Calculated properties

- Sr₃InO [Pm-3m, No. 221], neutral missing oxygen atom (v(O)), 40 atoms per supercell: HSE06 mean density of states in a window of roughly ±0.4 eV centred on EF 0.561 states/eV per atom
- wurtzite magnesium telluride [P6₃mc, No. 186], silicon at the tellurium position (Si(Te)), 1 in every 18 substituted: PBEsol total magnetization of the cell 2 Bohr magnetons, maximum local spin moment 0.698 Bohr magnetons
- Ga₆PAs₅ [C2, No. 5]: PBEsol calculated bandgap energy 0.6 eV
- CaGe4O9 [C2]: MACE-MPA-0 (machine-learned potential) average volume per atom 13 Å³/atom
- Sr<sub>2</sub>SnO<sub>4</sub> [P4<sub>2</sub>/ncm, #138], rhenium at the tin position, 1 of 4 replaced: r2SCAN lattice parameter along the a axis 5.738 Å, cell parameter along the c axis 12.52 Å, doped-site bond distance d_avg, averaged over the 6 nearest neighbours 2.027 Å, ΔV/V (per-atom volumes) -1.055 %
- InGaSe2 [C2/m], sheet, 1 layer: SCAN+rVV10 calculated bandgap energy 1.9 eV
- CsRbAuP [Amm2, No. 38], tellurium at the phosphorus position (Te(P)) (6-fold site), 1 in every 8 substituted: PBEsol (remark: doubtful) substitution energy 0.0 eV
- SrZnOTe [Cmc2₁, No. 36]: PBEsol bulk elastic modulus 52 GPa
- In₅GaAs₂Sb₄ [Cm, No. 8]: PET-MAD-S 1.6 (machine-learned potential) average volume per atom 32 Å³/atom
- Sr₃CoPtO₆ [R-3c, No. 167], gallium at the platinum position (Ga(Pt)), 1 in every 4 substituted: r2SCAN (remark: doubtful: the run may have ended in a false, metastable or unconverged electronic or spin state) substitution energy -3.5 eV
- (311) fcc palladium surface, thickness t = 5.8 Å: r²SCAN+SOC WF 4.9 eV [expt.: Pd (Fm-3m): work function 5 eV (photoelectric)]
- MgCu5 [R32], neutral Cu vacancy (next to 10 Cu and 2 Mg), 24-atom cell, Mg-rich: HSE06 (remark: doubtful: it includes the strain energy of another functional's geometry) formation energy E_f 1.0 eV
- Mg2NbIn [P4/mmm], Cd substituting for In, 1 in 8: r²SCAN+SOC (remark: doubtful: it includes the strain energy of another functional's geometry) substitution energy 0.5 eV
- Ga2AlPSb2 [P1], neutral Al-on-Ga antisite (site 2 of 4), 36-atom cell: vdW-DF-cx calculated widest gap in the density of states around EF 0.353 eV, calculated energy gap between occupied and unoccupied states 0.353 eV
- Al₄TiGeO₁₀ [Amm2, No. 38], neutral titanium on the aluminum site (Ti(Al)) (site 2 of 2), 48 atoms per supercell: SCAN+rVV10 total magnetization of the cell 1 Bohr magnetons, maximum local spin moment 0.727 Bohr magnetons
- FeCo6Ni5 [Immm], (001) surface, 15.5 Å film: r2SCAN WF 4.6 eV
- Cr3Si-type Nb₃Rh, antimony at the rhodium position (Sb(Rh)), 1 in every 8 substituted: PET-MAD-S 1.6 (machine-learned potential) substitution energy 0.1 eV
- ZrZn₃ [P6₃/mmc, No. 194], niobium at the zirconium position (Nb(Zr)), 1 in every 6 substituted: r²SCAN+SOC mean density of states in a window of roughly ±0.4 eV centred on EF 0.371 states/eV per atom
- TiCoAs [Pnma], (010) surface, 7.3 Å film: MS-B86bl WF 4.2 eV
- YCuPbS₃ [Pnma, No. 62], tin at the lead position (Sn(Pb)), 1 in every 8 substituted: HSE06 lattice parameter along the a axis 10.27 Å, length of lattice vector b 3.929 Å, cell parameter along the c axis 12.96 Å, doped-site bond distance d_avg, averaged over the 7 nearest neighbours 3.059 Å, ΔV/V (per-atom volumes) -0.097 %
- (11-20) KNaTeBr₆ surface [P312, No. 149], thickness t = 3.7 Å: LDA (remark: doubtful: it includes the strain energy of another functional's geometry) γ_surf 0.3 J m⁻²
- Sr₂AgPdNi₄Au₄ [C2, No. 5]: rSCAN (remark: doubtful: it includes the strain energy of another functional's geometry) ΔH_mix relative to Sr₂AgPdAu₈ (P-6m2) and Sr₂AgPdNi₈ (P-6m2) 7.697 meV atom⁻¹
- (101) BaGd₂PdO₅ surface [P4/mbm, No. 127], thickness t = 6.5 Å: HSE06 magnetic moment 1.6 μB per atom
- TiV₄Pt₅ [P4/mmm, No. 123]: r2SCAN lattice parameter along the a axis 2.704 Å, cell parameter along the c axis 19.46 Å, D_calc 14.32 g cm⁻³, average nearest-neighbor distance ⟨dNN⟩ 2.702 Å, smallest interatomic separation 2.698 Å